DFT results

r2SCAN+rVV10 run on Si(110) covered with hydrogen except at the reacting site, band of the twist of SiH2 bonded to C and Si (mixed with the rock of CH3 bonded to Si; bend of SiH bonded to three Si; one mode per cell) at the reacting site after the step SiH3CH3(g) → SiH2CH3* + H* (at two bonded surface atoms (bare Si and bare Si)), 1.3 nm² cell (remark: the product may have lower forms) finished: portion of the band attributable to the stated motion = 56 %